Simulation summary

formula & space group & system & theory & remark & result \\
\hline
orthorhombic Ru7Ni3 & #38 & +1.6% (100) biaxial strain & DFT-PBE & - & longest distance from Ni to its first shell of neighbours 2.733 Å; strain normal to the (100) plane -0.932 % \\
orthorhombic Fe2Co3PtNi2 & #47 & - & DFT-PBEsol & - & longest distance from Ni to its first shell of neighbours 2.553 Å \\
Co2Ni2GeSi3 & Pm & +3% biaxial strain in the (001) plane & DFT-PBE & doubtful & longest distance from Ni to its first shell of neighbours 2.872 Å \\
orthorhombic CoNi3Si8 & #47 & - & DFT-PBEsol & - & longest distance from Ni to its first shell of neighbours 2.338 Å \\
orthorhombic HfNiSi2 & #31 & +0.5% (001) biaxial strain & DFT-PBEsol & - & longest distance from Ni to its first shell of neighbours 2.577 Å; strain normal to the (001) plane -0.394 % \\
Ag3Cu2NiSn2 & Pmm2 & -0.5% biaxial strain in the (010) plane & DFT-PBEsol & - & longest distance from Ni to its first shell of neighbours 2.907 Å; strain normal to the (010) plane 0.565 % \\
orthorhombic FePtPdNi & #65 & +0.75% (001) biaxial strain & DFT-PBE & - & longest distance from Ni to its first shell of neighbours 2.838 Å; strain normal to the (001) plane -0.583 % \\
orthorhombic PtNiGeSi & #31 & +3% uniaxial deformation along [010] & DFT-PBEsol & - & longest distance from Ni to its first shell of neighbours 3.129 Å; mean transverse strain -1.177 % \\
PdNi6 & Immm & +1.6% biaxial strain in the (010) plane & DFT-PBEsol & - & longest distance from Ni to its first shell of neighbours 2.875 Å; strain normal to the (010) plane -2.172 % \\
orthorhombic RuNiAl2 & #65 & +1% uniaxial deformation along [100] & DFT-PBEsol & - & longest distance from Ni to its first shell of neighbours 3.015 Å; mean transverse strain -0.271 % \\
orthorhombic PtNiSi2 & #31 & +0.8% (100) biaxial strain & DFT-PBE & - & longest distance from Ni to its first shell of neighbours 2.842 Å; strain normal to the (100) plane -0.973 % \\
CoPtNi & Imm2 & - & DFT-PBEsol & - & longest distance from Ni to its first shell of neighbours 2.659 Å \\
monoclinic La4PdNiO8 & #12 & at 4.5 GPa & DFT-PBE & not the ground state & longest distance from Ni to its first shell of neighbours 2.187 Å; change in volume -5.553 % \\
Pt3NiSi4 & Pm & -1% biaxial strain in the (001) plane & DFT-PBE & - & longest distance from Ni to its first shell of neighbours 2.887 Å; strain normal to the (001) plane 1.036 % \\
orthorhombic TiNiSi & #62 & -1% (001) biaxial strain & DFT-PBEsol & - & longest distance from Ni to its first shell of neighbours 2.860 Å; strain normal to the (001) plane 0.703 % \\
orthorhombic nickel monosilicide & #59 & +1.2% (001) biaxial strain & DFT-PBE & - & longest distance from Ni to its first shell of neighbours 2.697 Å; strain normal to the (001) plane -0.614 % \\
CoNiSi4 & C2/m & -3.6% uniaxial strain along [100] & DFT-PBEsol & - & longest distance from Ni to its first shell of neighbours 2.335 Å; mean transverse strain 1.031 % \\
orthorhombic Fe3PtNi8 & #47 & +3% (100) biaxial strain & DFT-PBEsol & - & longest distance from Ni to its first shell of neighbours 2.647 Å; strain normal to the (100) plane -3.620 % \\
ZrNiGe2 & Pmn21 & - & DFT-PBE & - & longest distance from Ni to its first shell of neighbours 2.500 Å \\
Pt2Mo-type VNi2 & - & at 1.5 GPa & DFT-PBE & - & longest distance from Ni to its first shell of neighbours 2.548 Å; change in volume -0.703 % \\
PtPd2NiSi4 & Pm & -0.75% biaxial strain in the (001) plane & DFT-PBE & - & longest distance from Ni to its first shell of neighbours 2.484 Å; strain normal to the (001) plane 0.833 % \\
orthorhombic Fe5Ni & #65 & -0.5% uniaxial deformation along [100] & DFT-PBEsol & - & longest distance from Ni to its first shell of neighbours 2.412 Å; mean transverse strain 0.212 % \\
orthorhombic HfTi2Ni3Sn3 & #44 & +1.6% uniaxial deformation along [001] & DFT-PBE & - & longest distance from Ni to its first shell of neighbours 2.668 Å; mean transverse strain -0.389 % \\
orthorhombic FeCoNi2 & #25 & -2.4% (100) biaxial strain & DFT-PBEsol & - & longest distance from Ni to its first shell of neighbours 2.484 Å; strain normal to the (100) plane 2.783 % \\
monoclinic Sc3NiSi3 & #12 & -4.5% (001) biaxial strain & DFT-PBEsol & - & longest distance from Ni to its first shell of neighbours 2.415 Å; strain normal to the (001) plane 3.368 % \\
orthorhombic Ni2GeSi & #26 & +1.5% (001) biaxial strain & DFT-PBEsol & - & longest distance from Ni to its first shell of neighbours 2.782 Å; strain normal to the (001) plane -1.275 % \\
orthorhombic Ni3GeSi & #63 & - & DFT-PBEsol & - & longest distance from Ni to its first shell of neighbours 2.622 Å \\
Ni3Cu3Sn2 & Pmm2 & - & DFT-r2SCAN & - & longest distance from Ni to its first shell of neighbours 2.724 Å \\
rammelsbergite (NiAs2) & Pnnm & +0.8% biaxial strain in the (001) plane & DFT-PBEsol & - & longest distance from Ni to its first shell of neighbours 2.378 Å; strain normal to the (001) plane -0.827 % \\
monoclinic Co2Pt2PdNi & #12 & at 1.5 GPa & DFT-PBE & - & longest distance from Ni to its first shell of neighbours 2.707 Å; change in volume -0.720 % \\
orthorhombic PdNi7 & #47 & - & DFT-PBE & - & longest distance from Ni to its first shell of neighbours 2.857 Å \\
PtNiGe2 & P21/c & -1.2% uniaxial strain along [001] & DFT-PBEsol & - & longest distance from Ni to its first shell of neighbours 2.884 Å; mean transverse strain 0.472 % \\